DFT results

We ran rev-vdW-DF2 on an ordered monolayer of the thiol C11H22S (R-SH → RS* + ½ H2, R = undec-10-enyl) on pristine (111) facet of Ag (areal density 3.97 nm⁻², 2-molecule supercell) (remark: not checked against measurements) and found that its bare-substrate work function is 4.80 eV.
When an ordered monolayer of the thiol C11H24S (R-SH → RS* + ½ H2, R = undecyl) on pristine (111) facet of Al (areal density 4.15 nm⁻², 2-molecule supercell) is calculated with r2SCAN+rVV10 on rev-vdW-DF2 geometries (remark: not checked against measurements), the bare-substrate work function is 4.15 eV.
When an ordered monolayer of the alcohol C18H38O (R-OH → RO* + ½ H2, R = octadecyl) on clean RuAl(110) (areal density 3.19 nm⁻², 2-molecule supercell) is calculated with optB88-vdW on rev-vdW-DF2 geometries (remark: not checked against measurements; r2SCAN+rVV10's magnetism here may be an artefact; noisy by about 0.05 eV), the bare-substrate work function is 4.92 eV.
When an ordered monolayer of the phosphonic acid C11H23O3P (R-PO(OH)2 → RPO3H* + ½ H2, R = undec-10-enyl) on pristine (110) facet of Ta (areal density 4.35 nm⁻², 1-molecule supercell) is calculated with optB88-vdW on rev-vdW-DF2 geometries (remark: not checked against measurements; noisy by about 0.05 eV), the bare-substrate work function is 4.99 eV.